rhombohedral WSiC2 (space group R3m, rhombohedral), V_{C}[0] (3-fold site), 28-atom supercell, elemental reference states by DFT (PBE) (remark: doubtful: it includes the strain energy of another functional's geometry) -> defect formation enthalpy ΔHf 1.1 eV
trigonal W3MoSSe7 (space group P3m1, trigonal), V_{W}[0] (site 2 of 3), 36-atom supercell, elemental reference states by DFT (PBEsol) (remark: doubtful: it includes the strain energy of another functional's geometry) -> defect formation enthalpy ΔHf 4.8 eV
monoclinic GeSi2N4 (space group Cc, monoclinic), N_{Ge}[0], 28-atom supercell, elemental reference states by DFT (PBEsol) (remark: doubtful: it includes the strain energy of another functional's geometry) -> defect formation enthalpy ΔHf 6.2 eV
monoclinic Ag3O4 (silver(II,III) oxide) (space group P21/c, monoclinic), O_{i}[0], supercell of 28 atoms, under silver-rich conditions by DFT (PBEsol) -> defect formation enthalpy ΔHf 1.1 eV
bixbyite indium(III) oxide, V_{In}[0] (site 1 of 2), supercell of 40 atoms, under oxygen-rich conditions by MACE-MPA-0+D3(BJ) (machine-learned potential) -> defect formation enthalpy ΔHf 3.6 eV
w-BN (space group P63mc), neutral N interstitial, 36-atom cell, N-rich by DFT (PBEsol) -> defect formation enthalpy ΔHf 8.7 eV
monoclinic TaNbO5 (space group Cm, monoclinic), H_{i}[0], 28-atom supercell, elemental reference states by DFT (PBE) -> defect formation enthalpy ΔHf 0.3 eV
monoclinic SnSi7C8 (space group Cm, monoclinic), V_{C}[0] (site 8 of 8), 32-atom supercell, elemental reference states by DFT-LDA (remark: doubtful: it includes the strain energy of another functional's geometry) -> defect formation enthalpy ΔHf 2.4 eV
cubic Ru3Sb (space group Pm-3m, cubic), Sb_{Ru}[0], supercell of 32 atoms, under antimony-rich conditions by r2SCAN meta-GGA -> defect formation enthalpy ΔHf 0.4 eV
Janus SnSSe (space group P3m1, trigonal), V_{S}[0], 27-atom supercell, elemental reference states by PBE+D3(BJ) -> defect formation enthalpy ΔHf 1.9 eV
tetragonal HfZr2TiO8 (space group I-4, tetragonal), V_{Hf}[0], 48-atom supercell, elemental reference states by PET-OMat-S+D3(BJ) (machine-learned potential) -> defect formation enthalpy ΔHf 16.8 eV
tetragonal Si2GeSn (space group P-4m2, tetragonal), Ge_{Sn}[0], 32-atom supercell, elemental reference states by DFT-LDA -> defect formation enthalpy ΔHf -0.3 eV
tetragonal LaPd2Sb2 (space group P4/nmm, tetragonal), V_{Sb}[0] (5-fold site), 30-atom supercell, elemental reference states by PET-MAD-S 1.6 (machine-learned potential) -> defect formation enthalpy ΔHf 2.5 eV
Al5PAs3Sb (space group P1), neutral Al vacancy (next to 1 As, 1 P and 2 Sb), 30-atom cell, from the pure elements by r2SCAN meta-GGA -> defect formation enthalpy ΔHf 3.2 eV
zinc blende gallium antimonide, V_{Ga}[0], supercell of 32 atoms, under gallium-rich conditions by PET-OMat-S (machine-learned potential) -> defect formation enthalpy ΔHf 1.9 eV
zinc silicate phase II, V_{Si}[0], 28-atom supercell, elemental reference states by DFT (PBEsol) -> defect formation enthalpy ΔHf 14.7 eV
fluorite strontium fluoride (space group Fm-3m, cubic), V_{Sr}[0], supercell of 24 atoms, under fluorine-rich conditions by DFT (PBEsol) (remark: doubtful: it includes the strain energy of another functional's geometry) -> defect formation enthalpy ΔHf 2.3 eV
orthorhombic Sr2CuO3 (distrontium cuprate) (space group Immm, orthorhombic), Sr_{i}[0], 30-atom supercell, elemental reference states by r2SCAN meta-GGA (remark: doubtful: it includes the strain energy of another functional's geometry) -> defect formation enthalpy ΔHf 2.3 eV
In4BAs2Sb3 (space group Cm), neutral In-on-As antisite (site 2 of 2), 30-atom cell, from the pure elements by DFT (PBEsol) -> defect formation enthalpy ΔHf 1.8 eV
cubic MgZn3O4 (space group Pm-3m, cubic), Mg_{Zn}[0], 32-atom supercell, elemental reference states by PBE+D3 -> defect formation enthalpy ΔHf -2.7 eV
2H-tin disulfide (space group P-3m1, trigonal), Li_{i}[0], supercell of 27 atoms, under sulfur-rich conditions by PBE+D3(BJ) -> defect formation enthalpy ΔHf -1.7 eV
monoclinic GeSiN2O (space group Cm, monoclinic), V_{Si}[0], 30-atom supercell, elemental reference states by SevenNet-0 (machine-learned potential) -> defect formation enthalpy ΔHf 12.4 eV
orthorhombic Si4C3Ge (space group Amm2, orthorhombic), Cu_{i}[0], 32-atom supercell, elemental reference states by r2SCAN meta-GGA -> defect formation enthalpy ΔHf 2.8 eV
triclinic Zr2Ta5C7 (space group P-1, triclinic), V_{C}[0] (site 3 of 4), 28-atom supercell, elemental reference states by PET-OMat-S (machine-learned potential) -> defect formation enthalpy ΔHf 0.5 eV